Calculated properties

HSE06 ΔSCF on r2SCAN geometries gives a Ga atom (neighbours O at 1.84, 1.95, 1.99 and 2.02 Å; H at 1.71 Å; nearest metal Ga at 2.97 Å; 1.71 Å from the defect) at an O vacancy holding one H (charge +1; as H on metal; the missing O was bonded to 3 In and 1 Ga; nearest metals Ga at 1.9 Å, In at 2.1 Å, In at 2.3 Å, In at 2.7 Å and In at 3.6 Å) in amorphous indium-gallium oxide (1:2 In:Ga) (remark: not checked against measurements; a learned potential made the glass; without the cell's charged background, about 0.2 eV higher per unit of positive charge) a ΔBE(Ga 2p) relative to the Ga mean in the defect-free film of 0.45 eV. r2SCAN ΔSCF predicts that a Ga atom (neighbours O at 1.86, 1.87, 1.88, 2.09 and 2.15 Å; nearest metal Zn at 2.90 Å; 2.61 Å from the defect) at interstitial H (charge +1; as a hydroxyl; nearest metals Ga at 2.4 Å, Zn at 2.6 Å, Zn at 2.6 Å, Ga at 2.6 Å and Zn at 2.7 Å) in amorphous gallium-zinc oxide (1:1 Ga:Zn) (remark: not checked against measurements; a learned potential made the glass; without the cell's charged background, about 0.2 eV higher per unit of positive charge) has a ΔBE(Ga 2p) relative to the Ga mean in the defect-free film of 0.52 eV. LAK ΔSCF on r2SCAN geometries gives a Ga atom (neighbours O at 1.88, 1.96, 1.96 and 2.01 Å; H at 1.66 Å; nearest metal In at 2.95 Å; 1.66 Å from the defect) at an O vacancy with one H 2.8 Å away (charge -1; as H on metal; the missing O was bonded to 3 In and 1 Ga; the metals nearest to the vacant site are Ga at 1.4 Å, In at 2.0 Å, In at 2.5 Å, In at 3.6 Å and Ga at 3.9 Å) in amorphous In-Ga-Zn-O (In:Ga:Zn = 3:1:1) (remark: not checked against measurements; a learned potential made the glass; metals trap two of the electrons, and in HSE06 such forms are almost never as stable as charge +1; without the cell's charged background, about 0.2 eV higher per unit of positive charge) a ΔBE(Ga 2p) relative to the Ga mean in the defect-free film of -0.19 eV. PBEsol ΔSCF on r2SCAN geometries predicts that Ir incorporated on the Ga sublattice (Ir_Ga) in gallium(III) nitride (charge +2, atom: Ga with 4 N at 1.92 to 2.02 Å, 3.2 Å from the defect) (remark: such values missed their lab check, which had only other elements) has a binding-energy shift of the Ga 2p photoemission peak from its position in the defect-free material of 0.81 eV. HSE06 ΔSCF on r2SCAN geometries predicts that a Ga atom (neighbours O at 1.81, 1.84 and 1.93 Å; H at 1.60 Å; nearest metal Ga at 3.05 Å; 1.6 Å from the defect) at an O vacancy holding two H (charge +2; as one H on metal and a hydroxyl; the missing O was bonded to 1 In, 1 Ga and 1 Zn; nearest metals Ga at 1.7 Å, In at 2.3 Å, Zn at 2.4 Å, In at 3.3 Å and Zn at 3.4 Å) in amorphous In-Ga-Zn-O (In:Ga:Zn = 2:1:2) (remark: not checked against measurements; a learned potential made the glass; without the cell's charged background, about 0.2 eV higher per unit of positive charge) has a ΔBE(Ga 2p) relative to the Ga mean in the defect-free film of 0.55 eV. r2SCAN ΔSCF predicts that a metal with a share of the trapped electrons at an O vacancy holding one H (charge -1; with two electrons trapped on metals) in amorphous In-Ga-Zn oxide (In:Ga:Zn = 2:1:3) (remark: not checked against measurements; a learned potential made the glass; without the cell's charged background, about 0.2 eV higher per unit of positive charge; most sites may ionize in a larger cell; some sites include a lasting rearrangement of the glass; most sites are probably less stable than at charge +1) has a ΔEB(Ga 2p) relative to the Ga average in the defect-free film (mean of 6 sites where the atom is Ga) of -0.60 eV, a minimum Ga 2p core-level shift (CLS) across 6 Ga sites, referenced to the mean Ga binding energy in the defect-free film of -0.89 eV and a shift in Ga 2p core-electron binding energy (ΔCEBE) from the Ga average of the film without defects, maximum of 6 gallium sites of -0.23 eV. r2SCAN ΔSCF gives a metal with a share of the trapped electrons at an O vacancy holding one H (charge -1; with two electrons trapped on metals) in reduced-density amorphous InGaZnO4 (ρ = 5.24 g cm⁻³) (remark: not checked against measurements; a learned potential made the glass; without the cell's charged background, about 0.2 eV higher per unit of positive charge; some sites may ionize in a larger cell; most sites are probably less stable than at charge +1) a ΔEB(Ga 2p) relative to the Ga average in the defect-free film (mean of 11 sites where the atom is Ga) of -0.55 eV, a minimum Ga 2p core-level shift (CLS) across 11 Ga sites, referenced to the mean Ga binding energy in the defect-free film of -0.92 eV, a shift in Ga 2p core-electron binding energy (ΔCEBE) from the Ga average of the film without defects, maximum of 11 gallium sites of -0.03 eV, a ΔEB(Zn 2p) relative to the Zn average in the defect-free film (mean of 11 sites where the atom is Zn) of 0.01 eV, a minimum Zn 2p core-level shift (CLS) across 11 Zn sites, referenced to the mean Zn binding energy in the defect-free film of -0.54 eV and a shift in Zn 2p core-electron binding energy (ΔCEBE) from the Zn average of the film without defects, maximum of 11 zinc sites of 0.62 eV. LAK ΔSCF on r2SCAN geometries predicts that the nearest metal to an H on metal at an O vacancy holding two H (charge 0) in amorphous indium-gallium oxide (1:1 In:Ga) (remark: not checked against measurements; a learned potential made the glass; some sites include a lasting rearrangement of the glass) has a ΔEB(Ga 2p) relative to the Ga average in the defect-free film (mean of 9 sites where the atom is Ga) of -0.10 eV, a minimum Ga 2p core-level shift (CLS) across 9 Ga sites, referenced to the mean Ga binding energy in the defect-free film of -0.41 eV, a shift in Ga 2p core-electron binding energy (ΔCEBE) from the Ga average of the film without defects, maximum of 9 gallium sites of 0.23 eV, a 1σ spread of the Ga 2p core-level binding-energy shift over 9 sites where that atom is Ga of 0.21 eV, a Ga 2p core-level binding energy shift relative to the Ga average in the defect-free film, averaged over the 6 sites bonded to 3 O and 1 H of 0.00 eV and a Ga 2p core-level binding energy shift relative to the Ga average in the defect-free film, averaged over the 3 sites bonded to 4 O and 1 H of -0.31 eV. HSE06 ΔSCF on r2SCAN geometries gives a Ga atom (neighbours O at 1.87, 1.93, 1.94 and 1.95 Å; H at 1.78 Å; nearest metal Ga at 3.02 Å; 1.78 Å from the defect) at an O vacancy holding two H (charge 0; as two H on metals; the missing O was bonded to 2 In, 1 Ga and 1 Zn; nearest metals Zn at 1.7 Å, Ga at 2.0 Å, In at 2.8 Å, In at 2.8 Å and In at 3.2 Å) in amorphous In-Ga-Zn-O (In:Ga:Zn = 3:2:1) (remark: not checked against measurements; a learned potential made the glass; includes a lasting rearrangement of the glass) a ΔBE(Ga 2p) relative to the Ga mean in the defect-free film of -0.19 eV. LAK ΔSCF on r2SCAN geometries gives a Ga atom (neighbours O at 1.84, 1.89, 1.99, 2.02, 2.11 and 2.24 Å; nearest metal Ga at 2.90 Å; 2.59 Å from the defect) at interstitial H (charge +1; as a hydroxyl; nearest metals Ga at 2.6 Å, In at 2.7 Å, In at 2.8 Å, In at 2.8 Å and Ga at 3.1 Å) in amorphous indium-gallium oxide (2:1 In:Ga) (remark: not checked against measurements; a learned potential made the glass; without the cell's charged background, about 0.2 eV higher per unit of positive charge) a ΔBE(Ga 2p) relative to the Ga mean in the defect-free film of 0.20 eV. r2SCAN ΔSCF gives a Ga atom (neighbours O at 1.83, 1.85 and 1.95 Å; H at 1.52 Å; nearest metal Ga at 2.72 Å; 1.52 Å from the defect) at an O vacancy holding two H (charge 0; as two H on metals; the missing O was bonded to 3 Ga; nearest metals Ga at 1.8 Å, Ga at 2.1 Å, Ga at 2.2 Å, Zn at 3.4 Å and Ga at 3.5 Å) in amorphous gallium-zinc oxide (2:1 Ga:Zn) (remark: not checked against measurements; a learned potential made the glass) a ΔBE(Ga 2p) relative to the Ga mean in the defect-free film of -0.41 eV. r2SCAN ΔSCF gives a Ga atom (neighbours O at 1.84, 1.85 and 1.85 Å; H at 1.61 Å; nearest metal Ga at 3.08 Å; 1.61 Å from the defect) at an O vacancy holding two H (charge 0; as two H on metals; the missing O was bonded to 1 In and 2 Ga; nearest metals Ga at 1.8 Å, In at 2.2 Å, Ga at 2.4 Å, Ga at 3.4 Å and Ga at 3.8 Å) in amorphous In-Ga-Zn-O (In:Ga:Zn = 2:3:1) (remark: not checked against measurements; a learned potential made the glass) a ΔBE(Ga 2p) relative to the Ga mean in the defect-free film of -0.19 eV.